Calculated properties

formula & space group & case & method & remark & thermoelectric power (TEP) at room temperature with doping of 1e+18 per cubic centimetre [μV/K] & thermoelectric power (TEP) at room temperature with doping of 1e+19 per cubic centimetre [μV/K] & thermoelectric power (TEP) at room temperature with doping of 1e+20 per cubic centimetre [μV/K] & thermoelectric power (TEP) at room temperature with doping of 1e+21 per cubic centimetre [μV/K] \\
\hline
In6Se7 & P21/m, monoclinic & n-type conduction & r²SCAN + spin-orbit coupling & The undoped crystal's own electrons and holes change the coefficient by 10 μV/K or more up to 10¹⁸ per cm³ at 300 K, up to 10¹⁹ at 600 K and up to 10²⁰ at 900 K, and the second set's often at heavier doping and lower temperature too. Those values hang on the gap, and on giving electrons and holes the same relaxation time. r2SCAN usually makes a gap too narrow. HSE06 gives these bands a gap of 0.30 eV & -96 & -152 & -80 & -25 \\